First-principles data

Ba₂Ge₅Si₃O₁₈ (space group P6̄) by r2SCAN meta-GGA => electrons per atom (filled shells, Ba 5p) 5.9, band centre from the valence band top (filled shells, Ba 5p) -10.37 eV, electrons per atom (filled shells, Ge 4s) 0.5, band centre from the valence band top (filled shells, Ge 4s) -7.75 eV, electrons per atom (filled shells, Ge 4p) 1.0, band centre from the valence band top (filled shells, Ge 4p) -4.53 eV